First-principles data

A (11-20)-oriented surface of BInP2 (P3m1) (7.3 Å film) was studied in DFT-PBEsol, where its ionization potential equals 4.98 eV. A (010)-oriented surface of BS3Tl (P21/c) (17.6 Å film) was studied in DFT (LDA) (remark: doubtful: it includes the strain energy of another functional's geometry), where its surface energy equals 0.14 J/m². A (001)-oriented surface of PtS2 (Pnnm) (3.7 Å film) was studied in DFT-PBEsol, where its electron affinity equals 4.00 eV. The (10-10) surface of hcp Hf (P63/mmc) (16.6 Å film) was studied in PW91, where its density of states within about 0.2 eV of the Fermi level equals 1.095 states/eV per atom. V_{Ta}^0 (site 2 of 2) in S6SnTa3 (P63/mcm) (40-atom cell, from the pure elements) was studied in PET-OMAD-S (machine-learned potential), where its formation energy equals 4.95 eV. The (110) surface of InBi (F-43m) (4.8 Å film) was studied in DFT-PBE, where its ionization potential equals 4.36 eV. Ge2Hf3O16Si2Sn (Pmm2) was studied in MACE-MPA-0 (machine-learned potential), where its formation energy equals -2.65 eV per atom. Within DFT (LDA), Ge_{Si} (next to 2 Si, 4 Ti and 3 Zr) in ordered Zr0.5Ti0.5Si (Pmn21) (12.5% Ge) is found to have a density of states within about 0.4 eV of the Fermi level of 0.351 states/eV per atom. Within SevenNet-0 (machine-learned potential), Fe_{Nb} in NbS4Sn (P3m1) (1 in 4) (remark: doubtful: it includes the strain energy of another functional's geometry) is found to have a substitution energy of 2.05 eV. Within r2SCAN+D3(BJ)-ATM, a (100)-oriented surface of As3Ga2In (Imm2) (4.1 Å film) is found to have an electron affinity of 3.51 eV. Within DFT-PBEsol, a neutral Zn vacancy (next to 4 Te) in Zn4SeTe3 (P-4m2) (32-atom cell) (remark: doubtful) is found to have a net spin moment of the cell of 0.212 μB and a largest spin moment on one atom of 0.014 μB. GdIn3O12Sc4 (P3m1) was studied in MACE-MPA-0 (machine-learned potential) (remark: doubtful: the cell and its end members may not have kept one structure), where its energy of mixing from GdScO3 and ScInO3 in the P-3m1 structure equals 13.31 meV/atom.